Compound; Symmetry; Method; Result
monoclinic Zr10C9; C2/c; r²SCAN; density of electronic states at ε_F 0.22 per eV per atom
Ca3PdIn3Si2; P-62m; r²SCAN; "color coordinate L* 81; a* (CIELAB colour) -4; CIELAB yellow-blue coordinate b* 4; CIELAB chroma 5"
monoclinic ScGa2MoO6; C2/c; r2SCAN+U; "closest Ga–O contact distance 1.82 Å; closest Sc–O contact distance 2.02 Å; closest Mo–O contact distance 2.12 Å"
Ba3Sr6Ca2; C2/m; r²SCAN; net spin moment 0.00 μ_B/atom